Calculated properties

When near-interfacial H_i defect in an a-HfO2/a-In2O3 stack (0.6 Å into the amorphous In2O3 from interface 1, bonded to 1 O at charge +1, bonded to 2 Hf + 1 In at charge -1) is calculated with HSE06 (remark: one site in one model; this method missed its lab check), the 1H isotropic hyperfine interaction at the main spin-bearing atom, charge state 0 is 902.0 MHz.